Simulation summary

| compound | symmetry | system | method | remark | result | experimental value |
|---|---|---|---|---|---|---|
| DyNiGe2 | Immm | - | PBE | 4f moments left out | magnetic moment 0.00 μ_B/atom | - |
| Zr2Cr3Ni | P6_3/mmc | no spin | r2SCAN+rVV10 | - | density 7.58 g cm⁻³; crystal binding energy relative to isolated atoms 4.62 eV/atom; DOS at E_F 0.957 per eV per atom | - |
| CsTiCl3 | P6_3/mmc | - | r2SCAN+U+rVV10 | - | heat of formation -2.11 eV/atom | formation enthalpy = -245.7 kcal/mol |
| Ca3Co4Ga4 | I-43m | - | r2SCAN | - | cell volume per atom 18.2 A^3/atom | - |